DFT results

FeIr4Al3 (P4/mmm) by r2SCAN+SOC → density of states within about 0.2 eV of the Fermi energy 0.356 states/eV per atom, largest local spin magnetic moment μ_spin 3.379 μB, largest absolute orbital contribution to an atom's magnetic moment 0.038 μB
D019 V3Sn, -0.5% biaxial strain in the (0001) plane by MS2 → density of states within about 0.2 eV of the Fermi energy 1.125 states/eV per atom
Y2TaMoCSi2 (Cm) by DFT-HSE06 → density of states within about 0.2 eV of the Fermi energy 0.286 states/eV per atom
Ni3InSnS2 (R-3m), +1.5% biaxial strain in the (0001) plane by vdW-DF3-opt2 → density of states within about 0.2 eV of the Fermi energy 0.531 states/eV per atom
HfCuIr2Co2Al2 (P-4m2), +1.5% biaxial strain in the (001) plane by vdW-DF3-opt2 → density of states within about 0.2 eV of the Fermi energy 0.367 states/eV per atom
Co5Fe (Cmmm) by DFT-PBEsol → density of states within about 0.2 eV of the Fermi energy 0.996 states/eV per atom, spin polarization P close to the Fermi level -64.31 %, largest local spin magnetic moment μ_spin 2.594 μB
Sr2MgPd4Sb3 (P-4m2) by AM05 → density of states within about 0.2 eV of the Fermi energy 0.411 states/eV per atom
Ni3Ir2Co5 (P3m1) by DFT-r2SCAN → density of states within about 0.2 eV of the Fermi energy 0.869 states/eV per atom, spin polarization P close to the Fermi level -59.43 %, largest local spin magnetic moment μ_spin 2.044 μB
VWMoSe6 (P3m1), on the lattice of NbWMoSe6 by DFT-r2SCAN → density of states within about 0.2 eV of the Fermi energy 0.090 states/eV per atom, spin polarization P close to the Fermi level 5.58 %, largest local spin magnetic moment μ_spin 1.139 μB
Fe2Si (P-3m1), +1.6% uniaxial strain along [0001] by HSE12 → density of states within about 0.2 eV of the Fermi energy 0.286 states/eV per atom, spin polarization P close to the Fermi level -29.29 %, largest local spin magnetic moment μ_spin 3.058 μB
ordered Cd2PdGa0.5Al0.5 (P-6m2), -2.4% biaxial strain in the (0001) plane by DFT-r2SCAN → density of states within about 0.2 eV of the Fermi energy 0.192 states/eV per atom, mean in-plane normal stress in the tension-positive convention -5.668 GPa
Y3IrAl3SnGe (P-6), -0.75% uniaxial strain along [11-20] by DFT-PBEsol → density of states within about 0.2 eV of the Fermi energy 0.258 states/eV per atom, energy relative to the unstrained structure 0.471 meV per atom, tension-positive uniaxial stress -1.012 GPa
Ti2Sb (P63/mmc) by WC → density of states within about 0.2 eV of the Fermi energy 1.282 states/eV per atom
Ta2W3N5 (Amm2), at 10 GPa by DFT-r2SCAN → density of states within about 0.2 eV of the Fermi energy 0.362 states/eV per atom
K4IrS4 (C2/m) by optB88-vdW (remark: not the ground state) → density of states within about 0.2 eV of the Fermi energy 0.456 states/eV per atom, spin polarization P close to the Fermi level -84.21 %, largest local spin magnetic moment μ_spin 1.331 μB
Ti3NiS6 (R-3) by MS1 → density of states within about 0.2 eV of the Fermi energy 0.360 states/eV per atom